Computed values

formula & space group & case & theory & remark & result \\
\hline
the aqueous half-reaction [Au(OH)2(H2O)2]⁺ + 2 e⁻ ⇌ [Au(OH)2]⁻ + 2 H2O & - & - & r2SCAN-D4/SMD//B3LYP-D4 with no outer waters and a literature proton hydration energy & the same calculation in ωB97M-V/SMD missed its lab check; the method's mean absolute error on like measurements is 0.26 V & standard potential E° vs. SHE 0.94 V \\
Si & - & O interstitial neighboring Pt on a lattice site (O_i–Pt_Si), charge -1, spin 1/2, about Cs symmetry, nucleus: Si with 1 Pt at 2.34 Å and 3 Si at 2.34 to 2.36 Å, 2.34 Å from the atom with the most spin, mean of 2 alike & HSE06 hybrid DFT & sensitive to the k-mesh; rough, as it's sensitive to the k-mesh; the isotropic part lacks core polarization & isotropic hyperfine interaction with the ²⁹Si nucleus -102 MHz; anisotropic ²⁹Si hyperfine constant b (A∥ = a + 2b) -16.4 MHz \\
alpha-Al2O3 & - & H interstitial neighboring a substitutional Zr impurity at the Al site (H_i–Zr_Al), C3 geometry, q = 0 & PBEsol at r2SCAN's lattice & - & d(H–Zr) at the defect 1.737 Å \\
wurtzite GaN & P63mc & vacancy of Ga next to interstitial H, charge -1, spin 1/2, about C1 symmetry, nucleus: Ga with 4 N at 1.93 to 1.96 Å, 1.93 Å from the atom with the most spin & DD-PBE0 on HSE06 geometries & the isotropic part lacks core polarization & isotropic hf interaction constant a of ⁶⁹Ga -94.8 MHz; ⁶⁹Ga anisotropic hyperfine parameter b (A∥ = a + 2b) 0.88 MHz \\
dried amorphous SiO2 surface exposing strained Si sites (free OH density 1.4 nm⁻²) & - & reaction AsH3 → AsH2* + H* (opening one of the surface's Si-O bonds), 1.45 nm² of surface per supercell & HSE06-D3(BJ)//r2SCAN+rVV10 & r2SCAN+rVV10 missed its lab check on barriers; one patch of a glass that a learned potential made; the slab has a lower form & Ea from the adsorbed state 1.34 eV; TS energy relative to separated reactants 0.83 eV \\
transition state for diffusion of N into the Si-terminated C54-TiSi2(111) surface & - & axes a < b < c, the most weakly bound atom of an adsorbed layer of 4.4 N atoms/nm² (3 per cell), with the others left on the surface, between its most stable site up to 2.15 Å deep and that 2.15 to 4.3 Å deep & rev-vdW-DF2 & the clean surface is partly reconstructed & vertical position of N above the clean surface's outermost atoms -2.07 Å; closest nitrogen–silicon contact distance 1.72 Å; closest nitrogen–titanium contact distance 1.90 Å; nearest-neighbor N–N distance between this atom and the rest of the layer 3.62 Å; AIM atomic charge q_N -1.76 e \\
68° (-2 1 1 3)/(-2 1 1 -8) asymmetric GB in hcp Ru & - & - & r2SCAN meta-GGA & - & distance from the center of the largest interstitial hole to the nearest nucleus 2.21 Å \\
Σ19 (116)[1-10] STGB in fcc Al & - & - & r2SCAN meta-GGA & a lower structure may exist & maximum interstitial hole radius (hole center to nearest nucleus) 2.22 Å \\
rock-salt TaC & Fm-3m, cubic & - & r2SCAN + spin-orbit coupling + Boltzmann transport & the same calculation in r2SCAN missed its lab check; the phonons aren't converged; the mean free path is too short for Boltzmann transport to be reliable & resistivity due to electron-phonon scattering at 295 K 22.2 μΩ-cm; resistivity due to electron-phonon scattering at 373 K 28.6 μΩ-cm; resistivity due to electron-phonon scattering at 673 K 51.1 μΩ-cm \\
gaseous FeI2(CO)3⁺ & - & doublet, rearranged, cation of: tricarbonyldiiodoiron & ωB97M-V//ωB97X-D3(BJ) & a ground state's spin is unsure; spin-contaminated; lacks the spin-orbit correction & electronic energy of the sextet relative to the doublet 0.01 eV \\
fluorinated monoclinic HfO2(-111), with 18.3 F per nm² & - & Ru atom (bonded to 4 O) of intact adsorbed RuO4, coverage 0.76 per nm² & r2SCAN+rVV10 & the surface is metastable, as it has a lower form; a bond of the surface opens & minimum Ru–O bond length 1.67 Å; longest Ru–O bond length 1.72 Å; vertical offset Δz from the highest non-H atom of the pre-adsorption surface 1.5 Å \\
HfSiO4 & I41/amd, tetragonal & B interstitial (B_i), at the global minimum of its migration energy profile & r2SCAN meta-GGA & not checked against measurements & V_rel (q = +3, EF = VBM) 5.3 Å3; ΔV_rel (q = +3, EF = EC) 17.2 Å3 \\
amorphous indium zinc oxide with an atomic In:Zn ratio of 1:5 & - & Zn atom (bonded to 4 O at 1.92 to 2.07 Å), defect-free quenched configuration #2 & LAK on r2SCAN geometries & such values missed their lab check; a learned potential made the glass & ⁶⁷Zn quadrupole coupling constant (C_Q) 30.4 MHz \\
non-crystalline InGaZnO4 & - & O atom (neighbours Ga at 1.85 Å (which has 5 O), In at 2.08 Å (4 O), In at 2.10 Å (6 O); 3.79 Å from the defect) at an O vacancy (charge 0; the missing O was bonded to 3 In and 1 Ga; nearest metals In at 1.9 Å, In at 2.0 Å, In at 2.5 Å, Ga at 2.5 Å and Ga at 2.9 Å), broadened by 1 eV, energy scale aligned to the experimental peak of ZnO & LAK with a full core hole on r2SCAN geometries & not checked against measurements; a learned potential made the glass & maximum cross-section σ_max of the 1st of 4 O K-edge absorption peaks 1.36 Mb; X-ray absorption cross-section σ at the 2nd of 4 O K-edge peaks 0.55 Mb; O K-edge XANES intensity at the top of peak 3 of 4 (as a cross section) 0.52 Mb; σ_peak (O K-edge, peak 4 of 4) 0.54 Mb \\
clean (110) facet of Mo & - & reaction MoO2Cl2 → MoOCl2* + O* at a full inhibitor layer of 1-hexyne (bound by BuCCH → C6H9* + ½ H2; 5.9 per nm²), less one molecule per cell,, 1.54 nm² of surface per supercell & rev-vdW-DF2//r2SCAN+rVV10 & not checked against measurements; other bonds change too & reaction energy from the separated reactants to the adsorbed products -3.20 eV \\
Rb–Ba pair (neutral atoms, isolated) & - & lowest-lying state found, central collision (b = 0), energy in the centre-of-mass frame & scalar-relativistic PBE0 & not checked against measurements & minimum internuclear distance at a collision energy of 1000 eV 0.701 Å; minimum internuclear distance at a collision energy of 3000 eV 0.4946 Å \\
bare NiSi(010) slab cut from the Pnma cell with b as its shortest edge & - & reaction RuO4 → RuO3* + O*, 1.13 nm² of surface per supercell & r2SCAN+rVV10 & not checked against measurements; a structure isn't fully relaxed; other bonds change too; the slab has a lower form & reaction energy from the separated reactants to the adsorbed products, with the surface annealed -9.37 eV \\
amorphous In-Ga-Zn oxide (In:Ga:Zn = 1:2:1) & - & In atom (neighbours O at 2.00, 2.10, 2.16, 2.17 and 2.27 Å; nearest metal Zn at 3.10 Å; 4.78 Å from the defect) at an O vacancy holding one H (charge 0; as H on metal; the missing O was bonded to 1 In and 2 Ga; nearest metals Ga at 1.9 Å, Ga at 1.9 Å, Zn at 3.0 Å, Ga at 3.1 Å and Ga at 3.2 Å) & r2SCAN meta-GGA & not checked against measurements; a learned potential made the glass; this method's Ga and In couplings were 30 to 70% too small in two measured radicals; the isotropic part lacks core polarization; this form is never the stable one in HSE06 & isotropic hyperfine interaction with the indium-115 nucleus 293 MHz; smallest-magnitude principal value of the ¹¹⁵In hyperfine tensor 286 MHz; ¹¹⁵In A-tensor principal value (middle by absolute value) 286 MHz; largest-magnitude principal value of the ¹¹⁵In hyperfine tensor 307 MHz \\
[Ru(C2H7NO)(H2O)4]³⁺(aq) + C2H7NO(aq) ⇌ [Ru(C2H7NO)2(H2O)2]³⁺(aq) + 2 H2O & - & ligand, in any protonation state: ethanolamine & ωB97M-V/SMD//B3LYP-D4 with 12 explicit outer waters & this method missed its lab check; the method's mean absolute error on like measurements is 1.8 log units; a structure keeps a stray imaginary mode & log K for binding at 25 °C 7.3; standard Gibbs free energy of reaction at 25 °C -41.8 kJ mol⁻¹ \\
strontium-doped ZrO2 in the polar Pca2_1 phase, Sr on 3.12% of cation sites with compensating V_O on 1.56% of O sites & - & ε = -1% (biaxial), (111) film, Zr31SrO63 SQS supercell, uniform P reversal along the tetragonal-mediated path & r2SCAN+rVV10 & this method missed its lab check; real films switch at far lower fields & intrinsic coercive field from max. dE/dP along the path, forward switching 8.5 MV/cm; backward-switching intrinsic Ec, from the steepest gradient of the energy–polarization path 4.7 MV/cm \\
bare TiN(100) surface & - & H2O adsorbed on a full inhibitor layer of aniline (bound by aniline → C6H6N* + ½ H2; 4.5 per nm²), in-plane cell area 1.78 nm², pressure of the gas 10 Pa & transition-state theory on rev-vdW-DF2//r2SCAN+rVV10 & r2SCAN+rVV10 missed its lab check on layers' densities and losses & log10 θeq of the intact molecule at 250 °C, neglecting reactions -2.2 \\
zinc-blende InP & F-43m & Zn on In's site & HSE06 hybrid DFT & - & shortest Zn–P bond length, q = -1 2.41 Å; Zn displacement from the ideal lattice site, charge state -1 0.02 Å \\
GaN (wurtzite), Dy content 33.3% of cation sites & - & σ = 0, Ga32Dy16N48 SQS (one configuration), homogeneous P reversal, wurtzite → h-BN-like → inverted wurtzite & DFT (PBEsol) & the same calculation in r2SCAN+rVV10 missed its lab check; real films switch at far lower fields & intrinsic coercive field from max. dE/dP along the path, forward switching 21.6 MV/cm; backward-switching intrinsic Ec, from the steepest gradient of the energy–polarization path 21.9 MV/cm \\
Br-loss channel forming SrBr⁻ in DEA to gaseous SrBr2 & - & - & ωB97M-V//ωB97X-D3(BJ) & not checked against measurements & reaction threshold energy from thermochemistry at 0 K 3.09 eV \\